r2SCAN+rVV10 run on BeSbF5 (space group P1, triclinic) finished: mass density = 3.85 g/cm^3, energy relative to the most stable decomposition products = 23 meV/atom, E_coh = 4.51 eV per atom
r2SCAN run on Cs2CoO3 (space group C2/m) finished: mass density = 4.72 g/cm^3, energy relative to the most stable decomposition products = 33 meV/atom, E_coh = 3.87 eV per atom
PBE run on Ni3PtS4 (space group P42/m, tetragonal) finished: mass density = 6.75 g/cm^3, energy relative to the most stable decomposition products = 31 meV/atom, E_coh = 4.37 eV per atom, D(EF) = 0.12 per eV per atom
r2SCAN run on CuFe2Ge2N5 (space group C2, monoclinic) finished: mass density = 5.80 g/cm^3, energy relative to the most stable decomposition products = 56 meV/atom, E_coh = 4.57 eV per atom
PBE run on YB2Br (space group I4/mmm) finished: mass density = 4.11 g/cm^3, E_coh = 5.35 eV per atom, D(EF) = 0.14 per eV per atom
r2SCAN run on Sr2HgAs2 (space group Ibam) finished: mass density = 5.94 g/cm^3, energy relative to the most stable decomposition products = 78 meV/atom, E_coh = 2.94 eV per atom
PBE run on Cs2CdCl4 (space group P21/m, monoclinic) finished: mass density = 3.06 g/cm^3, energy relative to the most stable decomposition products = 3 meV/atom, E_coh = 2.81 eV per atom
PBE+U run on Ni9O10 (space group C2/m) finished: mass density = 6.03 g/cm^3, D(EF) = 0.25 per eV per atom